Computed values

Calculations on gaseous RuH2Cl⁻ (triplet, anion of: chlorodihydridoruthenium) with PBE0-D3(BJ)//ωB97X-D3(BJ) (remark: the singlet is spin-contaminated, so the true gap is probably about twice this) yield a ΔE_elec(singlet − triplet) of 0.40 eV.
With ωB97M-V//ωB97X-D3(BJ), we obtain for gaseous Ru(MeCp)⁻ (triplet, anion of: (methylcyclopentadienyl)ruthenium) (remark: the singlet is spin-contaminated, so the true gap is probably about twice this; a ground state's spin is unsure) a ΔE_elec(singlet − triplet) of 0.17 eV.
With r2SCAN-D4//ωB97X-D3(BJ), we obtain for gaseous Sn(SiH3)⁻ (triplet, anion of: (silyl)tin) (remark: the singlet is spin-contaminated, so the true gap is probably about twice this) a ΔE_elec(singlet − triplet) of 0.19 eV.
Calculations on gaseous Al(AsH3)⁻ (triplet, anion of: (arsine)aluminium) with ωB97M-V//ωB97X-D3(BJ) (remark: the singlet is spin-contaminated, so the true gap is probably about twice this) yield a ΔE_elec(singlet − triplet) of 0.18 eV.
With ωB97M-V//ωB97X-D3(BJ), we obtain for gaseous RuI2(CO) (name: carbonyldiiodoruthenium) (remark: the singlet is spin-contaminated, so the true gap may differ much) a ΔE_elec(singlet − triplet) of 0.25 eV.
With B2GP-PLYP-D3(BJ)//ωB97X-D3(BJ), we obtain for gaseous TaHCl⁺ (triplet, cation of: chlorohydridotantalum) (remark: the singlet is spin-contaminated, so the true gap is probably about twice this) a ΔE_elec(singlet − triplet) of 0.23 eV.
With r2SCAN-D4//ωB97X-D3(BJ), we obtain for gaseous TiClBr (name: bromochlorotitanium) (remark: the singlet is spin-contaminated, so the true gap is probably about twice this) a ΔE_elec(singlet − triplet) of 0.47 eV.
With B2GP-PLYP-D3(BJ)//ωB97X-D3(BJ), we obtain for gaseous TiCpMe2⁻ (triplet, anion of: (cyclopentadienyl)dimethyltitanium) (remark: the singlet is spin-contaminated, so the true gap is probably about twice this) a ΔE_elec(singlet − triplet) of 0.24 eV.
Calculations on gaseous OsOF3⁺ (triplet, cation of: trifluorooxoosmium) with B2GP-PLYP-D3(BJ)//ωB97X-D3(BJ) yield a ΔE_elec(singlet − triplet) of 0.17 eV.
Calculations on gaseous TiCpCl2⁻ (triplet, anion of: dichloro(cyclopentadienyl)titanium) with ωB97M-V//ωB97X-D3(BJ) (remark: the singlet is spin-contaminated, so the true gap is probably about twice this) yield a ΔE_elec(singlet − triplet) of 0.30 eV.
With PBE0-D3(BJ)//ωB97X-D3(BJ), we obtain for gaseous ZrCl(NH2) (name: amidochlorozirconium) (remark: the singlet is spin-contaminated, so the true gap may differ much; a ground state's spin is unsure) a ΔE_elec(singlet − triplet) of 0.12 eV.
With B2GP-PLYP-D3(BJ)//ωB97X-D3(BJ), we obtain for gaseous TiCp(NH2)2⁻ (triplet, anion of: diamido(cyclopentadienyl)titanium) (remark: the singlet is spin-contaminated, so the true gap may differ much) a ΔE_elec(singlet − triplet) of 0.21 eV.